Simulation summary

| Compound | Space group | System | Theory | Remark | Energy of substitution [eV] |
|---|---|---|---|---|---|
| IrMoSi | Pnma | substitutional As on the Si site, 1 in 8 | HSE06 hybrid DFT | doubtful: the cell isn't fully relaxed | 1.25 |
| tistarite (dititanium trioxide) | - | substitutional Li on the Ti site, 1 in 16 | r2SCAN+rVV10 | - | 0.13 |
| MoNa5NO4 | Cmcm | substitutional As on the N site, 1 in 4 | HSE06 hybrid DFT | - | 1.00 |
| Re2Mo2S5Te3 | Pm | substitutional Cl on the S site (site 4 of 5), 1 in 10 | r2SCAN+rVV10 | - | 0.71 |
| Sr2MgGa3Sn4 | C222 | Bi substituting for Sn (site 1 of 3), 1 in 12 | r2SCAN meta-GGA | - | 0.19 |
| Ca2AuAg | Fm-3m | Cu substituting for Au, 1 in 8 | rMS-RPBEl | doubtful: it includes the strain energy of another functional's geometry | 1.59 |
| In6AsSb5 | P4mm | substitutional Sn on the In site (next to 2 In and 8 Sb), 1 in 12 | r2SCAN meta-GGA | doubtful | 0.50 |
| SnInSc4C2 | P-6m2 | substitutional Nb on the Sc site (site 1 of 2), 1 in 16 | HSE06 hybrid DFT | - | 0.37 |